DFT results

formula, case, method, remark, Ti-C distance in the transition state (breaking bond) [Å], magnitude of the transition state's imaginary frequency (rigid slab) [cm-1], net Bader charge on the adsorbate in the transition state [e], zero-point correction to the forward barrier [eV]
the reaction Ti(C6H6)2* → Ti(C6H6)* + C6H6* on Si-terminated C54-TiSi2(111) precovered with 5.5 I per nm², 1.82 nm² cell, rev-vdW-DF2, DFT didn't follow the whole path, 2.42, 115, 0.96, -0.03